DFT results

crystal	space group	functional	result
B2 TlMg	-	r2SCAN	shear modulus 5 GPa; Young's modulus of elasticity 15 GPa
pyrochlore Ti2Y2O7	Fd-3m, #227	DD-r2SCANH with spin-orbit coupling	theoretical band gap Eg 4.96 eV